Simulation summary

compound	symmetry	case	theory	remark	result
Al2AsP	P-4m2	on the lattice of Ga2AsP	DFT-PBEsol	-	lowest ω$_{opt}$(Γ) (< 0 if imaginary) 114.1 cm⁻¹
trigonal scandium aluminum oxide (ScAl$_3$O$_6$)	No. 164	biaxially strained by -3% in the (0001) plane, cell otherwise fixed	DFT-PBEsol	-	lowest ω$_{opt}$(Γ) (< 0 if imaginary) 142.2 cm⁻¹; average electronic part of the relative permittivity 3.650; direction-averaged n(0) 1.910; optical birefringence (extraordinary minus ordinary) -0.076
trigonal CSi$_3$	No. 156	-	GFN1-xTB (tight binding)	-	lowest ω$_{opt}$(Γ) (< 0 if imaginary) 126.5 cm⁻¹
ZrCoBi	F-43m	-1.5% uniaxial strain along [110]	DFT-PBEsol	-	lowest ω$_{opt}$(Γ) (< 0 if imaginary) 177.4 cm⁻¹; average electronic part of the relative permittivity 20.04; direction-averaged n(0) 4.476
orthorhombic ordered NiGe$_{0.5}$Si$_{0.5}$	No. 25	-	PET-OMat-S (machine-learned potential)	-	lowest ω$_{opt}$(Γ) (< 0 if imaginary) 139.7 cm⁻¹
tetragonal AgOSY	No. 119	at 6 GPa	PET-MAD-S 1.6 (machine-learned potential)	-	lowest ω$_{opt}$(Γ) (< 0 if imaginary) -227.9 cm⁻¹
tetragonal As$_4$BIn$_4$P	No. 107	-	PET-OMAD-S (machine-learned potential)	-	lowest ω$_{opt}$(Γ) (< 0 if imaginary) -379.8 cm⁻¹
B2 AlRu	No. 221	ε$_{biax}$ = +2% in the (001) plane	DFT-PBEsol	-	lowest ω$_{opt}$(Γ) (< 0 if imaginary) 303.9 cm⁻¹
tetragonal BaO$_3$Ti	No. 99	at 8 GPa	PET-OMAD-S (machine-learned potential)	-	lowest ω$_{opt}$(Γ) (< 0 if imaginary) -38.45 cm⁻¹
trigonal titanium chromium nitride (Ti$_2$CrN$_3$)	No. 164	-	MACE-MPA-0 (machine-learned potential)	-	lowest ω$_{opt}$(Γ) (< 0 if imaginary) 152.1 cm⁻¹
trigonal ordered Na$_{0.75}$Li$_{0.25}$S	No. 164	-	DFT-PBEsol	-	lowest ω$_{opt}$(Γ) (< 0 if imaginary) 32.20 cm⁻¹
monoclinic calcium cadmium bromide (CaCdBr$_4$)	No. 10	-	PBE+D4	-	lowest ω$_{opt}$(Γ) (< 0 if imaginary) 49.66 cm⁻¹
rhombohedral magnesium lead nitride (MgPbN$_2$)	No. 166	-	DFT-PBEsol	-	lowest ω$_{opt}$(Γ) (< 0 if imaginary) 161.9 cm⁻¹
tetragonal ordered Hf$_{0.5}$Ti$_{0.5}$C	No. 123	-	DFT-PBEsol	-	lowest ω$_{opt}$(Γ) (< 0 if imaginary) 226.9 cm⁻¹
Na3NbSe4	I-43m	-	PET-OMat-S (machine-learned potential)	-	lowest ω$_{opt}$(Γ) (< 0 if imaginary) 43.51 cm⁻¹
PdNi7Si8	Pm	-	MACE-MPA-0 (machine-learned potential)	-	lowest ω$_{opt}$(Γ) (< 0 if imaginary) 106.4 cm⁻¹
t-Te	-	ε$_{biax}$ = -0.8% in the (0001) plane	PBE+D3	-	lowest ω$_{opt}$(Γ) (< 0 if imaginary) 77.04 cm⁻¹
cubic perovskite CsCdF3	Pm-3m	+2% uniaxial strain along [110]	DFT-PBEsol	-	lowest ω$_{opt}$(Γ) (< 0 if imaginary) 70.34 cm⁻¹
SrHfO3	Pm-3m	on the lattice of SrTiO3	DFT-PBE	doubtful	lowest ω$_{opt}$(Γ) (< 0 if imaginary) -60.44 cm⁻¹
orthorhombic tridymite (O$_2$Si)	No. 20	+1.6% [100] uniaxial strain, lateral dimensions fixed	DFT-PBE	-	lowest ω$_{opt}$(Γ) (< 0 if imaginary) 28.88 cm⁻¹
trigonal AsIn$_3$P$_2$	No. 156	-	DFT-r2SCAN	-	lowest ω$_{opt}$(Γ) (< 0 if imaginary) 44.65 cm⁻¹
monoclinic O$_5$SbTa	No. 6	+3.6% [010] uniaxial strain, lateral dimensions fixed	DFT-PBE	-	lowest ω$_{opt}$(Γ) (< 0 if imaginary) -214.6 cm⁻¹
monoclinic ordered ZrW$_{0.5}$Mo$_{0.5}$N$_2$	No. 8	-	PET-OMAD-S (machine-learned potential)	-	lowest ω$_{opt}$(Γ) (< 0 if imaginary) 141.3 cm⁻¹
tetragonal yttrium palladium thallium oxide (YPdTlO$_4$)	No. 107	-	MACE-MPA-0 (machine-learned potential)	-	lowest ω$_{opt}$(Γ) (< 0 if imaginary) -135.5 cm⁻¹
trigonal Lu-Sc-Mg compound Lu$_2$ScMg$_9$	No. 164	-	RPBE	-	lowest ω$_{opt}$(Γ) (< 0 if imaginary) 54.64 cm⁻¹
cubic strontium magnesium titanium oxide (SrMgTi$_2$O$_6$)	No. 225	-	MACE-MPA-0 (machine-learned potential)	-	lowest ω$_{opt}$(Γ) (< 0 if imaginary) -255.7 cm⁻¹
trigonal BBaHSi	No. 156	-	PET-OMat-S (machine-learned potential)	-	lowest ω$_{opt}$(Γ) (< 0 if imaginary) 171.0 cm⁻¹
orthorhombic ordered GaP$_{0.75}$Sb$_{0.25}$	No. 38	-	MACE-MPA-0 (machine-learned potential)	-	lowest ω$_{opt}$(Γ) (< 0 if imaginary) 57.23 cm⁻¹
C15 HfNi2	Fd-3m	-	DFT-PBE	-	lowest ω$_{opt}$(Γ) (< 0 if imaginary) 84.77 cm⁻¹
PbCaZr2O6	Cmmm	-	r²SCAN+rVV10	-	lowest ω$_{opt}$(Γ) (< 0 if imaginary) -113.3 cm⁻¹
trigonal lanthanum aluminum telluride (LaAlTe$_3$)	No. 156	-	r²SCAN+D3(BJ)	-	lowest ω$_{opt}$(Γ) (< 0 if imaginary) 32.13 cm⁻¹
orthorhombic Pt-Cd-Al compound Pt$_3$Cd$_3$Al$_2$	No. 25	-	PET-OMAD-S (machine-learned potential)	-	lowest ω$_{opt}$(Γ) (< 0 if imaginary) 39.91 cm⁻¹